YSe [I4/mmm], Se-site Cl (ClSe), (001)-oriented, in-plane biaxial strain of -2.4%, 1 of 16 sites doped / DFT-PBEsol / mean density of states in a window of roughly ±0.4 eV centred on EF: 0.493 states/eV per atom
ZrBr3 [P63/mcm] / PBE+D3(BJ) (remark: doubtful) / mean density of states in a window of roughly ±0.4 eV centred on EF: 0.295 states/eV per atom
TiAgZn3P4 [P-43m], P-site Te (TeP), 1 in every 16 substituted / r2SCAN+SOC (remark: doubtful) / mean density of states in a window of roughly ±0.4 eV centred on EF: 0.314 states/eV per atom
AlCu [R-3m], Cu-site Pd (PdCu), 1 in every 16 substituted / DFT-PBEsol / mean density of states in a window of roughly ±0.4 eV centred on EF: 0.320 states/eV per atom